Relaxed structures from a DFT study of an O vacancy near the interface of amorphous HfO2 on amorphous SiO2 (model 2)

They can include metastable forms and reference structures, such as a clean host or a free molecule. Learned potentials proposed many of the starting structures, and made any amorphous part.

A reaction's end (H2Hf40O149Si35), relaxed in HSE06:
226
Lattice="11 0 0 0 11 0 0 0 24.807" pbc="T T T"
O 3.136 1.667 0.003
Hf 7.74 1.776 0.298
O 4.972 9.386 0.44
O 2.446 9.896 0.446
O 7.247 8.033 0.481
Hf 1.419 0.73 0.669
O 0.764 7.68 0.683
O 8.741 3.332 1.029
Hf 6.652 4.498 1.109
O 5.34 6.158 1.171
Hf 8.619 9.278 1.268
O 4.546 3.838 1.431
Hf 10.552 4.201 1.471
Hf 4.535 1.861 1.609
O 0.309 2.209 1.63
Hf 3.381 5.543 1.627
O 8.231 0.228 1.706
Hf 5.415 8.032 1.833
O 3.39 7.752 1.947
O 6.537 2.299 1.966
O 1.568 4.494 2.146
Hf 1.573 8.7 2.139
O 0.672 10.658 2.224
O 9.889 8.527 2.481
O 2.766 1.243 2.579
O 7.392 5.237 2.703
O 6.838 9.229 2.83
O 5.138 0.345 2.908
O 10.264 5.492 2.982
Hf 7.09 0.367 3.365
Hf 0.68 1.385 3.53
O 1.16 7.253 3.553
O 3.267 5.664 3.663
O 5.425 7.212 3.912
Hf 1.265 5.173 4.005
Hf 10.13 7.321 4.012
O 2.312 9.652 4.147
Hf 3.636 0.207 4.312
O 0.013 3.19 4.344
Hf 7.207 5.523 4.587
O 7.553 1.785 4.691
O 10.225 0.758 4.788
O 8.259 7.299 4.794
O 7.924 10.141 4.896
O 2.001 1.342 5.032
O 5.518 4.445 5.021
Hf 6.495 8.606 4.997
O 4.471 1.908 5.077
O 5.01 10.006 5.236
O 10.747 8.899 5.252
Hf 4.263 6.025 5.404
O 8.121 4.058 5.457
O 10.978 5.986 5.466
O 2.423 4.54 5.631
Hf 9.465 2.58 5.664
Hf 1.681 8.994 5.948
Hf 6.191 2.686 5.975
O 6.278 6.692 6.138
Hf 9.49 10.354 6.139
Hf 2.92 2.747 6.217
O 3.054 7.509 6.186
O 2.864 10.445 6.823
O 6.418 8.959 7.021
O 6.056 0.932 7.06
O 8.917 1.072 7.092
O 10.094 3.755 7.221
O 4.542 3.155 7.267
Hf 0.071 5.555 7.356
O 0.367 10.173 7.44
Hf 4.911 10.26 7.507
O 4.376 5.701 7.613
O 9.028 8.892 7.567
O 0.991 7.538 7.721
O 1.854 2.189 7.784
O 7.145 3.284 7.785
Hf 7.507 7.369 7.762
O 9.326 6.312 7.981
O 1.836 5.034 8.218
Hf 2.971 6.867 8.305
Hf 1.749 0.256 8.624
Hf 7.294 1.274 8.742
O 3.949 8.652 8.73
Hf 5.33 4.171 8.82
O 6.982 5.561 8.803
Hf 10.61 8.67 8.803
Hf 8.722 4.332 8.917
O 3.642 0.533 9.088
O 6.112 10.585 9.108
Hf 1.466 3.46 9.485
O 10.737 4.628 9.53
O 7.185 8.082 9.524
O 8.855 2.436 9.632
O 5.85 2.374 9.73
O 0.563 1.563 9.788
O 1.63 9.535 9.937
O 3.443 3.48 10.04
O 10.215 10.059 10.227
O 8.029 0.19 10.41
O 2.899 6.801 10.35
O 10.718 7.457 10.428
O 5.152 5.357 10.469
O 8.636 5.386 10.749
Hf 9.84 1.028 10.843
Hf 4.406 1.386 10.838
Hf 3.486 8.756 10.763
Hf 6.57 9.618 10.804
Hf 6.8 6.486 10.924
O 5.305 7.99 11.216
O 4.617 10.364 11.224
Hf 10.598 5.467 11.406
Hf 3.427 5.07 11.572
O 2.678 1.529 11.845
O 7.886 8.093 11.84
Hf 0.212 9.021 11.777
O 9.991 3.39 11.944
O 0.358 0.313 12.241
O 5.945 1.292 12.163
H 2.052 3.784 12.327
O 2.139 9.017 12.602
O 8.644 1.375 12.721
O 4.764 3.972 12.73
H 2.648 3.634 12.815
O 6.529 5.933 12.806
O 0.282 7.049 12.773
O 7.228 10.16 12.895
Si 1.605 1.089 12.957
O 7.45 3.563 13.032
Si 7.113 0.794 13.072
Si 8.923 2.988 13.075
O 9.773 9.355 13.092
O 2.731 6.089 13.188
Si 8.264 8.866 13.184
Si 6.132 4.496 13.377
O 0.405 4.851 13.673
Si 1.28 6.254 13.809
O 1.054 2.304 13.881
O 2.373 0.157 14.037
Si 2.329 9.569 14.152
O 9.64 3.137 14.521
O 6.902 1.079 14.629
Si 0.223 3.485 14.562
O 7.897 8.138 14.555
O 3.686 8.933 14.704
O 6.081 4.476 15.001
O 1.089 9.234 15.153
O 1.258 6.733 15.363
O 8.322 5.761 15.68
O 5.897 9.893 15.733
Si 6.068 0.48 15.86
Si 8.46 7.376 15.862
O 4.585 1.129 15.976
O 0.724 3.864 16.037
O 9.978 7.831 16.04
Si 4.61 8.955 16.013
Si 0.567 8.015 16.098
Si 7.13 4.757 16.181
O 5.115 7.469 16.32
O 7.678 3.376 16.81
O 2.631 2.466 17.036
O 6.886 0.883 17.189
O 7.576 7.776 17.164
Si 4.068 1.844 17.342
O 3.784 9.496 17.285
Si 1.353 3.353 17.426
O 6.363 5.472 17.411
Si 6.151 7.052 17.494
O 0.901 8.238 17.669
Si 6.822 2.4 17.769
O 5.254 2.856 17.789
O 0.155 2.575 18.209
O 1.895 4.501 18.447
O 3.905 0.787 18.55
Si 3.586 10.227 18.712
O 5.544 7.435 18.903
Si 0.813 9.042 19.091
O 7.434 2.357 19.233
O 2.075 10.023 19.174
O 10.536 10.032 19.232
O 9.603 4.316 19.537
Si 10.582 3.014 19.664
O 4.551 9.638 19.852
Si 2.05 4.388 20.07
O 8.163 10.907 20.127
Si 5.2 8.228 20.247
Si 8.147 1.493 20.378
O 9.729 1.871 20.39
O 0.802 8.075 20.385
O 3.498 3.842 20.521
O 7.848 6.207 20.496
O 9.036 8.466 20.505
Si 9.471 10 20.45
O 0.883 3.367 20.568
Si 9.059 5.174 20.803
O 1.834 5.806 20.756
O 6.54 8.496 21.079
O 4.247 7.309 21.154
Si 7.894 7.651 21.248
O 10.285 6.059 21.303
Si 0.708 6.787 21.354
O 5.941 4.103 21.6
O 7.359 1.888 21.725
Si 4.363 3.939 21.883
O 10.057 10.402 21.898
O 8.542 4.187 21.974
Si 7.189 3.387 22.337
O 4.207 2.467 22.604
O 3.917 5.269 22.713
Si 4.298 6.872 22.714
O 8.215 7.508 22.828
O 0.951 7.068 22.913
O 3.898 10.737 23.2
O 5.778 6.948 23.323
O 3.487 8.074 23.479
Si 9.991 10.833 23.45
Si 4.244 1.254 23.656
O 8.848 0.931 23.757
O 0.407 0.484 23.858
O 6.899 3.244 23.923
Si 7.232 6.996 24.004
Si 3.704 9.477 24.274
Si 0.987 6.479 24.437
O 9.625 9.61 24.456
O 7.657 5.606 24.618
O 5.537 1.205 24.668
O 10.899 5.292 24.708
O 2.44 5.849 24.757

A reaction's end (H2Hf40O149Si35), relaxed in HSE06:
226
Lattice="11 0 0 0 11 0 0 0 24.807" pbc="T T T"
O 3.127 1.668 0.015
Hf 7.734 1.774 0.3
O 4.966 9.383 0.443
O 7.243 8.028 0.485
O 2.441 9.895 0.453
Hf 1.409 0.728 0.674
O 0.764 7.679 0.679
O 8.733 3.332 1.034
Hf 6.645 4.498 1.106
O 5.33 6.156 1.17
Hf 8.617 9.273 1.269
O 4.54 3.836 1.444
Hf 10.545 4.201 1.48
Hf 4.526 1.859 1.621
O 0.301 2.209 1.636
Hf 3.373 5.541 1.639
O 8.225 0.222 1.704
Hf 5.41 8.029 1.836
O 6.531 2.29 1.973
O 3.384 7.747 1.956
Hf 1.565 8.697 2.144
O 1.56 4.493 2.157
O 0.663 10.657 2.227
O 9.886 8.521 2.485
O 2.755 1.244 2.594
O 7.389 5.252 2.689
O 6.831 9.228 2.833
O 5.126 0.344 2.922
O 10.256 5.489 2.995
Hf 7.082 0.366 3.361
Hf 0.677 1.387 3.535
O 1.153 7.247 3.554
O 3.258 5.655 3.68
O 5.423 7.209 3.916
Hf 1.258 5.167 4.019
Hf 10.126 7.319 4.021
O 2.299 9.652 4.151
Hf 3.622 0.206 4.329
O 0.006 3.191 4.351
Hf 7.196 5.529 4.574
O 7.55 1.783 4.689
O 10.212 0.76 4.779
O 8.255 7.301 4.802
O 7.913 10.142 4.899
O 5.513 4.445 5.012
Hf 6.486 8.607 5.005
O 1.983 1.346 5.054
O 4.45 1.91 5.085
O 4.997 9.999 5.245
O 10.743 8.902 5.256
O 8.122 4.066 5.428
Hf 4.26 6.022 5.416
O 10.984 5.993 5.482
Hf 9.45 2.585 5.657
O 2.406 4.533 5.658
Hf 6.178 2.683 5.966
Hf 1.676 8.993 5.958
O 6.273 6.686 6.141
Hf 9.485 10.356 6.128
Hf 2.902 2.743 6.25
O 3.051 7.51 6.19
O 2.853 10.453 6.817
O 6.411 8.952 7.031
O 6.056 0.926 7.052
O 8.92 1.071 7.09
O 10.062 3.769 7.221
O 4.548 3.157 7.254
Hf 0.074 5.549 7.372
O 0.363 10.179 7.454
Hf 4.901 10.259 7.513
O 4.371 5.704 7.616
O 9.015 8.895 7.556
O 0.984 7.558 7.724
O 7.159 3.275 7.758
Hf 7.503 7.359 7.762
O 1.854 2.223 7.85
O 9.336 6.322 8.006
O 1.812 5.078 8.272
Hf 2.966 6.866 8.313
Hf 1.741 0.247 8.647
Hf 7.31 1.264 8.722
O 3.954 8.662 8.735
Hf 5.319 4.17 8.818
O 6.971 5.558 8.807
Hf 10.585 8.67 8.79
Hf 8.707 4.311 8.895
O 3.654 0.508 9.06
O 6.113 10.595 9.116
O 7.204 8.075 9.527
O 8.848 2.432 9.629
Hf 1.486 3.445 9.572
O 10.692 4.565 9.566
O 5.877 2.372 9.713
O 0.567 1.548 9.808
O 3.498 3.549 9.905
O 1.655 9.536 9.965
O 10.242 10.074 10.217
O 8.05 0.179 10.398
O 3.002 6.793 10.354
O 10.691 7.471 10.428
O 5.171 5.305 10.526
O 8.618 5.426 10.749
Hf 4.473 1.313 10.802
H 1.428 5.274 10.835
Hf 3.513 8.736 10.77
Hf 6.613 9.607 10.795
Hf 9.846 1.042 10.852
Hf 6.777 6.483 10.944
O 5.339 7.983 11.233
O 4.671 10.331 11.227
Hf 10.52 5.535 11.379
H 1.862 3.539 11.535
Hf 3.42 4.96 11.566
O 2.793 1.446 11.833
Hf 0.239 9.057 11.771
O 9.961 3.397 11.93
O 7.92 8.073 11.85
O 0.396 0.353 12.241
O 5.978 1.293 12.158
O 2.159 9.029 12.615
O 8.654 1.365 12.725
O 4.72 3.963 12.766
O 6.525 5.903 12.823
O 0.282 7.095 12.765
Si 1.668 1.123 12.932
O 7.24 10.148 12.89
Si 7.128 0.78 13.079
Si 8.928 2.978 13.084
O 7.444 3.542 13.087
O 9.788 9.397 13.076
O 2.683 5.967 13.16
Si 8.293 8.869 13.182
Si 6.114 4.474 13.402
O 0.333 4.888 13.626
O 1.177 2.406 13.791
Si 1.254 6.255 13.786
O 2.359 0.18 14.061
Si 2.327 9.591 14.165
O 9.697 3.082 14.507
Si 0.265 3.5 14.506
O 6.909 1.058 14.634
O 7.931 8.145 14.555
O 3.681 8.945 14.717
O 6.046 4.471 15.023
O 1.086 9.242 15.162
O 1.274 6.74 15.337
O 8.304 5.752 15.669
O 5.904 9.879 15.743
Si 6.07 0.466 15.864
Si 8.467 7.365 15.862
O 4.586 1.111 15.973
O 0.771 3.892 15.98
O 9.991 7.795 16.048
Si 4.61 8.95 16.023
Si 0.577 8.009 16.096
Si 7.114 4.754 16.188
O 5.115 7.462 16.325
O 7.67 3.371 16.804
O 2.623 2.454 17.02
O 6.883 0.878 17.194
O 7.582 7.771 17.16
Si 4.061 1.837 17.331
O 3.791 9.489 17.298
Si 1.361 3.373 17.385
O 6.365 5.473 17.427
Si 6.155 7.054 17.499
O 0.911 8.228 17.668
Si 6.811 2.398 17.765
O 5.244 2.853 17.774
O 0.136 2.621 18.153
O 1.916 4.507 18.417
O 3.898 0.789 18.547
Si 3.585 10.229 18.719
O 5.553 7.452 18.906
Si 0.816 9.034 19.09
O 7.414 2.362 19.232
O 2.075 10.019 19.178
O 10.538 10.023 19.227
O 9.588 4.331 19.522
Si 10.573 3.03 19.621
O 4.552 9.649 19.863
Si 2.054 4.387 20.042
O 8.166 10.909 20.114
O 9.73 1.877 20.343
Si 5.202 8.239 20.253
Si 8.149 1.496 20.362
O 0.802 8.072 20.387
Si 9.472 10.002 20.446
O 0.88 3.367 20.522
O 3.495 3.838 20.515
O 7.841 6.214 20.5
O 9.036 8.469 20.511
O 1.832 5.801 20.736
Si 9.052 5.178 20.798
O 6.539 8.505 21.089
O 4.246 7.316 21.153
O 10.283 6.055 21.299
Si 0.709 6.777 21.349
Si 7.892 7.657 21.253
O 5.935 4.093 21.599
O 7.373 1.886 21.719
Si 4.356 3.937 21.88
O 10.053 10.413 21.894
O 8.538 4.188 21.967
Si 7.189 3.382 22.333
O 4.193 2.47 22.611
O 3.912 5.272 22.706
Si 4.292 6.875 22.712
O 8.213 7.51 22.833
O 0.958 7.049 22.91
O 3.889 10.741 23.207
O 5.772 6.953 23.323
Si 9.985 10.833 23.45
O 3.48 8.075 23.48
Si 4.234 1.258 23.664
O 8.844 0.93 23.762
O 0.402 0.481 23.861
O 6.898 3.237 23.918
Si 7.225 6.996 24.005
Si 3.698 9.476 24.278
Si 0.987 6.472 24.439
O 9.619 9.608 24.454
O 7.646 5.601 24.612
O 5.527 1.209 24.675
O 10.895 5.289 24.717
O 2.438 5.841 24.765

A reaction's end (Hf40O149Si35), relaxed in HSE06:
224
Lattice="11 0 0 0 11 0 0 0 24.807" pbc="T T T"
O 3.132 1.67 0.005
Hf 7.738 1.778 0.302
O 4.969 9.383 0.44
O 2.444 9.896 0.448
O 7.247 8.034 0.483
Hf 1.418 0.73 0.673
O 0.762 7.682 0.686
O 8.742 3.334 1.03
Hf 6.647 4.501 1.106
O 5.335 6.16 1.169
Hf 8.619 9.278 1.27
O 4.539 3.842 1.431
Hf 10.551 4.203 1.473
Hf 4.533 1.865 1.61
O 0.307 2.21 1.635
Hf 3.375 5.545 1.63
O 8.226 0.227 1.711
Hf 5.413 8.031 1.835
O 6.533 2.309 1.964
O 3.387 7.752 1.952
Hf 1.57 8.699 2.145
O 1.565 4.495 2.151
O 0.672 10.657 2.229
O 9.885 8.524 2.487
O 2.765 1.243 2.58
O 7.39 5.245 2.696
O 6.835 9.225 2.836
O 5.138 0.347 2.905
O 10.261 5.488 2.99
Hf 7.088 0.359 3.372
Hf 0.679 1.386 3.534
O 1.156 7.25 3.558
O 3.263 5.662 3.669
O 5.423 7.207 3.917
Hf 1.263 5.168 4.013
Hf 10.125 7.316 4.018
O 2.312 9.644 4.153
Hf 3.635 0.202 4.307
O 0.017 3.19 4.356
Hf 7.2 5.521 4.581
O 7.553 1.78 4.694
O 10.218 0.76 4.784
O 8.255 7.295 4.801
O 7.918 10.136 4.905
O 2 1.33 5.036
O 5.515 4.438 5.019
Hf 6.487 8.601 5.005
O 4.468 1.898 5.081
O 5.006 10.005 5.236
O 10.744 8.894 5.256
O 8.119 4.057 5.449
Hf 4.258 6.015 5.411
O 10.98 5.986 5.478
O 2.422 4.533 5.639
Hf 9.46 2.583 5.667
Hf 6.188 2.68 5.976
Hf 1.679 8.98 5.954
O 6.275 6.681 6.141
Hf 9.492 10.355 6.136
Hf 2.917 2.736 6.224
O 3.052 7.497 6.199
O 2.855 10.424 6.839
O 6.392 8.944 7.031
O 6.057 0.922 7.063
O 8.922 1.072 7.094
O 10.075 3.767 7.228
O 4.545 3.151 7.263
Hf 0.075 5.552 7.369
O 0.358 10.15 7.45
Hf 4.902 10.257 7.517
O 4.377 5.697 7.623
O 8.997 8.899 7.553
O 0.995 7.534 7.732
O 1.858 2.171 7.788
O 7.15 3.275 7.783
Hf 7.499 7.361 7.763
O 9.353 6.353 8.013
O 1.833 5.027 8.233
Hf 2.971 6.855 8.323
Hf 1.74 0.236 8.633
Hf 7.301 1.264 8.739
Hf 5.332 4.165 8.818
O 6.994 5.556 8.805
O 3.948 8.635 8.752
Hf 10.57 8.633 8.785
Hf 8.729 4.321 8.933
O 3.638 0.527 9.088
O 6.101 10.588 9.12
Hf 1.473 3.444 9.508
O 10.742 4.608 9.544
O 7.185 8.079 9.526
O 8.851 2.43 9.643
O 5.86 2.367 9.73
O 0.557 1.555 9.777
O 3.475 3.5 9.991
O 1.657 9.532 9.976
O 10.239 10.053 10.204
O 8.041 0.17 10.399
O 2.918 6.765 10.384
O 10.722 7.451 10.425
O 5.164 5.348 10.474
Hf 9.85 1.015 10.841
Hf 4.419 1.378 10.823
O 8.643 5.383 10.758
Hf 3.499 8.737 10.789
Hf 6.574 9.614 10.807
Hf 6.813 6.476 10.931
O 5.322 7.986 11.234
O 4.609 10.36 11.234
Hf 10.613 5.444 11.428
Hf 3.438 5.016 11.56
Hf 0.244 9.012 11.746
O 2.694 1.659 11.816
O 7.9 8.081 11.84
O 9.98 3.398 11.954
O 0.382 0.381 12.232
O 5.954 1.28 12.154
O 2.156 9.018 12.612
O 8.647 1.367 12.715
O 4.729 3.941 12.728
O 0.331 7.062 12.746
O 6.505 5.899 12.801
Si 1.635 1.174 12.926
O 7.241 10.155 12.89
Si 7.119 0.788 13.069
Si 8.922 2.977 13.085
O 7.439 3.539 13.059
O 9.797 9.373 13.054
O 2.723 5.957 13.202
Si 8.293 8.871 13.169
Si 6.108 4.466 13.38
O 0.33 4.898 13.684
O 1.138 2.408 13.848
Si 1.286 6.249 13.805
O 2.392 0.202 13.985
Si 2.329 9.616 14.145
O 9.663 3.095 14.523
O 7.929 8.151 14.543
O 6.903 1.077 14.624
Si 0.231 3.51 14.554
O 3.681 8.979 14.712
O 6.051 4.466 15.003
O 1.088 9.285 15.152
O 1.296 6.778 15.34
O 8.305 5.762 15.657
O 5.905 9.9 15.743
Si 8.473 7.375 15.849
Si 6.072 0.487 15.861
O 4.588 1.134 15.979
O 0.73 3.896 16.03
O 9.997 7.812 16.028
Si 4.608 8.975 16.018
Si 0.581 8.045 16.084
Si 7.113 4.764 16.171
O 5.113 7.486 16.315
O 7.671 3.39 16.805
O 2.631 2.479 17.029
O 7.587 7.779 17.148
O 6.892 0.896 17.187
Si 4.066 1.855 17.34
O 3.788 9.508 17.296
Si 1.357 3.373 17.417
O 6.354 5.487 17.401
Si 6.155 7.069 17.483
O 0.908 8.264 17.657
Si 6.821 2.412 17.767
O 5.253 2.865 17.788
O 0.156 2.595 18.195
O 1.902 4.514 18.444
O 3.901 0.802 18.553
Si 3.588 10.241 18.721
O 5.56 7.462 18.896
Si 0.818 9.051 19.089
O 7.435 2.368 19.231
O 2.079 10.032 19.186
O 10.54 10.039 19.233
O 9.601 4.325 19.534
Si 10.584 3.025 19.654
O 4.556 9.654 19.859
Si 2.053 4.396 20.067
O 8.166 10.914 20.122
Si 5.208 8.242 20.245
Si 8.151 1.501 20.371
O 9.734 1.877 20.378
O 0.804 8.076 20.377
O 3.5 3.846 20.52
O 7.848 6.215 20.498
O 9.04 8.472 20.506
Si 9.473 10.008 20.45
O 0.884 3.375 20.559
Si 9.059 5.18 20.802
O 1.838 5.811 20.759
O 4.256 7.315 21.147
O 6.545 8.507 21.083
Si 7.898 7.659 21.25
O 10.286 6.064 21.301
Si 0.709 6.792 21.352
O 5.942 4.104 21.601
O 7.366 1.893 21.722
Si 4.364 3.943 21.883
O 10.056 10.409 21.899
O 8.544 4.193 21.973
Si 7.192 3.389 22.337
O 4.205 2.472 22.607
O 3.92 5.277 22.71
Si 4.301 6.879 22.708
O 8.218 7.514 22.831
O 0.949 7.074 22.914
O 3.895 10.741 23.202
O 5.778 6.958 23.322
O 3.485 8.079 23.472
Si 9.989 10.836 23.453
Si 4.241 1.258 23.657
O 8.844 0.93 23.761
O 0.405 0.488 23.862
O 6.901 3.243 23.922
Si 7.232 7 24.004
Si 3.702 9.478 24.273
Si 0.985 6.482 24.437
O 9.627 9.612 24.459
O 7.652 5.607 24.614
O 5.533 1.208 24.669
O 10.897 5.296 24.711
O 2.437 5.851 24.759
